HSE06 with spin-orbit coupling where it matters, at 300 K run on BaGeF6 [R-3m, no. 166] finished: n-type DOS effective mass m_d* at the HSE06 level = 0.58 m_0
Boltzmann equation in r²SCAN run on Ba6ZrO8 [Fm-3m, no. 225] finished: fraction of the phonon thermal conductivity carried by interband tunneling at room temperature (r2SCAN BTE) = 21.29 %, r2SCAN Boltzmann-transport lattice thermal conductivity anisotropy (highest/lowest direction) at room temperature = 1.00, lattice thermal conductivity along the least conductive direction at room temperature (r2SCAN) = 1.80 W/mK, r2SCAN Boltzmann-equation mean phonon linewidth relative to frequency at room temperature = 6.32 %, direction-averaged lattice contribution to the thermal conductivity at room temperature from Boltzmann transport theory at the r2SCAN level = 1.80 W/mK